Computed values

With r²SCAN, we obtain for RuNaRbO3 (C2/c) an electron DOS mass mde of 8.1 m_0, a 300 K effective density of conduction-band states NC of 5.8e+20 cm⁻³, an energy offset of the second conduction band from the first of 0.02 eV, an effective mass (holes) of 3.7 m_0, a hole DOS effective mass of 4.1 m_0 and a VB effective density of states at 300 K of 2.1e+20 cm⁻³.